At the r2SCAN level, ReBiO₄ [Cmcm] shows a ρ of 9.57 g cm⁻³, a decomposition energy (negative if stable) of 3 meV atom⁻¹, a cohesion energy of 5.11 eV atom⁻¹ and a DOS at the Fermi level of 0.17 per eV per atom.
According to r2SCAN, ZnHgK₂H₄ [I4̄2m] has a ρ of 3.63 g cm⁻³ and a cohesion energy of 1.83 eV atom⁻¹.
At the r2SCAN+rVV10 level, CuPI₅ [P1] shows a ρ of 4.76 g cm⁻³, a decomposition energy (negative if stable) of 27 meV atom⁻¹, a cohesion energy of 2.22 eV atom⁻¹ and a DOS at the Fermi level of 0.43 per eV per atom.
According to r2SCAN, CsSr4YAs4 [P1] (no spin) has a ρ of 3.46 g cm⁻³ and a cohesion energy of 3.49 eV atom⁻¹.
According to r2SCAN, Cu₄Ru₂Si [Ama2] has a ρ of 9.52 g cm⁻³, a decomposition energy (negative if stable) of 70 meV atom⁻¹, a cohesion energy of 4.81 eV atom⁻¹ and a DOS at the Fermi level of 0.41 per eV per atom.
At the r2SCAN+rVV10 level, AgGeSiTe₄ [P2/c] shows a ρ of 5.41 g cm⁻³ and a decomposition energy (negative if stable) of 11 meV atom⁻¹.
According to r2SCAN+rVV10, WRh₂O₇ [P2₁/c] has a ρ of 7.77 g cm⁻³, a decomposition energy (negative if stable) of 72 meV atom⁻¹, a cohesion energy of 5.46 eV atom⁻¹ and a DOS at the Fermi level of 0.22 per eV per atom.
According to r2SCAN, RuB [P63/mmc] has a ρ of 9.17 g cm⁻³, a cohesion energy of 6.53 eV atom⁻¹ and a DOS at the Fermi level of 0.236 per eV per atom.